DFT results

formula; case; method; remark; result
amorphous In-Ga-Zn-O (In:Ga:Zn = 3:2:1); "H that isn't a hydroxyl's at an O vacancy holding one H (charge 0; with one electron trapped on metals)"; LAK on r2SCAN geometries; "not checked against measurements; a learned potential made the glass; such forms are almost never the stable ones; most sites may ionize in a larger cell; some sites have a separate and much higher structure than the next lower charge's"; "average isotropic ¹H hyperfine coupling constant over 14 sites 66 MHz; lowest isotropic hyperfine constant of ¹H across 14 sites 4.0 MHz; highest isotropic hyperfine constant a_iso of ¹H across 14 sites 281 MHz; standard deviation (1σ) of the ¹H isotropic hyperfine coupling constant over 14 sites 72 MHz; ¹H A_iso, averaged over the 5 sites where it is bonded to 1 Ga and 1 Zn 21 MHz; ¹H A_iso, averaged over the 3 sites where it is bonded to 1 In and 1 Ga 57 MHz"
amorphous In-Ga-Zn-O (In:Ga:Zn = 4:1:1); "H atom (neighbours Zn at 1.75 Å (which has 4 O), Ga at 1.80 Å (4 O), In at 2.40 Å (4 O); nearest O at 2.52 and 2.55 Å) at an O vacancy with one H 3.5 Å away (charge 0; as H on metal; the missing O was bonded to 2 In, 1 Ga and 1 Zn; the metals nearest to the vacant site are Zn at 1.9 Å, In at 1.9 Å, Zn at 2.7 Å, In at 2.7 Å and In at 3.5 Å)"; r2SCAN; "not checked against measurements; a learned potential made the glass; it may ionize in a larger cell; this form is never the stable one in HSE06"; "one-third of the trace of the ¹H hyperfine tensor 39.1 MHz; ¹H A-tensor principal value (smallest by absolute value) 37.6 MHz; middle eigenvalue of the ¹H hyperfine matrix (ordered by magnitude) 37.8 MHz; largest-magnitude eigenvalue of the ¹H hyperfine matrix 41.9 MHz"
amorphous In-Ga-Zn-O (In:Ga:Zn = 1:1:4); "H atom (neighbours Zn at 1.64 Å (which has 3 O), Zn at 1.73 Å (4 O); nearest O at 2.68 and 2.73 Å) at an O vacancy with one H 2.2 Å away (charge 0; as H on metal; the missing O was bonded to 4 Zn; the metals nearest to the vacant site are Zn at 1.5 Å, Zn at 2.3 Å, Zn at 2.9 Å, Zn at 3.1 Å and Zn at 3.2 Å)"; LAK on r2SCAN geometries; "not checked against measurements; a learned potential made the glass; it may ionize in a larger cell; this form is never the stable one in HSE06"; "one-third of the trace of the ¹H hyperfine tensor 22.4 MHz; ¹H A-tensor principal value (smallest by absolute value) 20.8 MHz; middle eigenvalue of the ¹H hyperfine matrix (ordered by magnitude) 21.2 MHz; largest-magnitude eigenvalue of the ¹H hyperfine matrix 25.3 MHz"
amorphous In-Zn mixed oxide with a molar In-to-Zn ratio of 2:1; "H atom (neighbours Zn at 1.73 Å (which has 4 O), In at 1.83 Å (4 O); nearest O at 2.24 and 2.63 Å) at an O vacancy with one H 2.6 Å away (charge 0; as H on metal; the missing O was bonded to 3 In and 1 Zn; the metals nearest to the vacant site are In at 1.8 Å, Zn at 1.9 Å, In at 2.2 Å, In at 2.7 Å and In at 3.4 Å)"; HSE06 on r2SCAN geometries; "not checked against measurements; a learned potential made the glass; the structure isn't a minimum in HSE06; it may ionize in a larger cell; this form is never the stable one in HSE06"; "one-third of the trace of the ¹H hyperfine tensor 38.1 MHz; ¹H A-tensor principal value (smallest by absolute value) 36.8 MHz; middle eigenvalue of the ¹H hyperfine matrix (ordered by magnitude) 37.0 MHz; largest-magnitude eigenvalue of the ¹H hyperfine matrix 40.7 MHz"
amorphous In-Ga oxide (In:Ga = 3:1); "H atom (neighbours Ga at 1.68 Å (which has 4 O), In at 1.88 Å (4 O); nearest O at 2.43 and 2.44 Å) at an O vacancy with one H 3.4 Å away (charge 0; as H on metal; the missing O was bonded to 2 In and 1 Ga; the metals nearest to the vacant site are In at 2.0 Å, In at 2.1 Å, In at 3.4 Å, In at 3.5 Å and In at 3.7 Å)"; HSE06 on r2SCAN geometries; "not checked against measurements; a learned potential made the glass; this form is never the stable one in HSE06"; "one-third of the trace of the ¹H hyperfine tensor 9.5 MHz; ¹H A-tensor principal value (smallest by absolute value) 8.1 MHz; middle eigenvalue of the ¹H hyperfine matrix (ordered by magnitude) 8.3 MHz; largest-magnitude eigenvalue of the ¹H hyperfine matrix 12.1 MHz"
amorphous InGaZnO4 with a low mass density of 5.53 g cm⁻³; "H atom (neighbours Ga at 1.73 Å (which has 2 O), Zn at 1.78 Å (4 O), Zn at 2.24 Å (4 O); nearest O at 2.66 and 2.67 Å) at an O vacancy holding one H (charge 0; as H on metal; the missing O was bonded to 1 Ga and 2 Zn; nearest metals Zn at 1.6 Å, Zn at 1.8 Å, Ga at 2.2 Å, Zn at 3.3 Å and Ga at 3.3 Å)"; LAK on r2SCAN geometries; "not checked against measurements; a learned potential made the glass; this form is never the stable one in HSE06"; "one-third of the trace of the ¹H hyperfine tensor 96 MHz; ¹H A-tensor principal value (smallest by absolute value) 91.0 MHz; middle eigenvalue of the ¹H hyperfine matrix (ordered by magnitude) 92.0 MHz; largest-magnitude eigenvalue of the ¹H hyperfine matrix 105 MHz"